crystal & space group & system & functional & result \\
\hline
MoWSeTe$_3$ & - & sheet & hybrid DFT (HSE06) & calculated largest energy gap near the Fermi level 1.565 eV; calculated electronic gap between occupied and empty levels 1.565 eV \\
Cr$_2$WTa & P4/mmm, #123 & Hf$_{\mathrm{Ta}}$ defect, 25% Hf substitution & r²SCAN+rVV10 & DOS within ~0.4 eV of E$_F$ 0.710 states/eV per atom \\
ordered Ta$_{0.75}$Nb$_{0.25}$Co$_2$ & P3m1, #156 & Cu$_{\mathrm{Co}}$ defect (site 3 of 4), 1 out of 24 & DFT (r2SCAN) & DOS within ~0.4 eV of E$_F$ 1.140 states/eV per atom; spin polarization near the Fermi level -14.14 %; largest atomic spin magnetic moment 1.772 μB \\
inverse Heusler GaCoMn$_2$ & - & (110) surface, film thickness 4.0 Å & hybrid DFT (HSE06) & DOS within ~0.2 eV of E$_F$ 0.330 states/eV per atom; spin polarization near the Fermi level -9.47 %; largest atomic spin magnetic moment 4.244 μB \\
Ag6Sn5 & C2/c & neutral Sn vacancy (site 3 of 3), 44-atom cell, Sn-rich & DFT-PBEsol & energy of formation 1.20 eV \\
ZrSc$_3$ & P6$_3$/mmc, #194 & (0001) surface, film thickness 10.1 Å & DFT (r2SCAN) & WF 3.69 eV \\
IrRu$_2$Sc$_3$ & P-3m1, #164 & (10-10) surface, film thickness 11.7 Å & hybrid DFT (HSE06) & DOS within ~0.2 eV of E$_F$ 0.399 states/eV per atom \\
Ca2Al2O5 & Ima2 & Ta substituting for Al (4-fold site), 1 in 8 & DFT (r2SCAN) & substitution energy E$_{sub}$ 3.96 eV \\